Calculated properties

crystal & case & method & Q_Bader(Ge), mean [e] & Q_Bader(Zr), mean [e] & Q_Bader(O), mean [e] \\
\hline
ZrO2, tetragonal, S.G. P42/nmc, 6.25% of cation sites occupied by Ge & clamped to the polar phase's (111) plane at -2% biaxial strain, in its own lowest orientation, one quasi-random Zr30Ge2O64 cell & r²SCAN+rVV10 & 2.51 & 2.69 & -1.34 \\